DFT results

## an O dangling bond (backed by two Hf) near the interface of amorphous HfO2 on monolayer WSe2, 1.6 Å into the amorphous HfO2 from interface 1
HSE06+D3(BJ) results
remark: one site in one model; one charge is only metastable; this method missed its lab check
transition level above valence band of monolayer WSe2 (0/-1): -0.89 eV
transition level below conduction band of monolayer WSe2 (0/-1): 2.64 eV
transition level above valence band of amorphous HfO2 (0/-1): 1.47 eV
transition level below conduction band of amorphous HfO2 (0/-1): 4.08 eV